According to r2SCAN+rVV10, the tin (100)/4H-type silicon carbide (10$\bar{1}$0) interface (remark: this method failed its lab check) has a work of interfacial separation per unit area of 2.25 J m-2, an effective work of adhesion min(W$_{sep}$, 2γ_metal) of 1.19 J m-2 and an angle of contact of 0 deg. Measurements on Sn on SiC find a work of adhesion of 0.198 J/m² (single crystal, 1297 K, liquid metal with 0.3 at% Si, sessile drop contact angle).
At the r2SCAN+rVV10 level, the osmium (0001)/cobalt monosilicide (110) interface shows a work of interfacial separation per unit area of 4.25 J m-2, an effective work of adhesion min(W$_{sep}$, 2γ_metal) of 4.25 J m-2, an angle of contact of 80 deg and an interfacial distance of 1.73 Å.
At the r2SCAN+rVV10 level, yttrium indium oxide (11$\bar{2}$0) covered by LaCd (110) (remark: this method failed a lab check: work of separation) shows an interface separation energy of 2.09 J m-2.
According to r2SCAN+rVV10, the CuZn (110)/dimolybdenum carbide (111) interface has a work of interfacial separation per unit area of 2.86 J m-2, an effective work of adhesion min(W$_{sep}$, 2γ_metal) of 2.86 J m-2, an angle of contact of 39 deg and an interfacial distance of 1.50 Å.
At the r2SCAN+rVV10 level, InGaSb$_{2}$ (100) [zincblende (110)] covered by titanium (0001) (remark: this method failed a lab check: work of separation) shows an interface separation energy of 2.47 J m-2.
At the r2SCAN+rVV10 level, AlInP$_{2}$ (112) [zincblende (110)] covered by Ti$_{2}$AlC (0001) (remark: this method failed a lab check: work of separation) shows an interface separation energy of 3.12 J m-2.
According to r2SCAN+rVV10, HoMg (110) covered by discandium carbide (01$\bar{1}$1) has an interface separation energy of 2.03 J m-2, a smallest cross-interface atomic separation of 2.31 Å and a contact potential difference (CPD) of -0.55 eV.
According to r2SCAN+rVV10, I41md TaAs(001) on Fm-3m ZrB12(100) has an interface separation energy of 2.45 J m-2, a smallest cross-interface atomic separation of 2.11 Å and a contact potential difference (CPD) of -0.50 eV.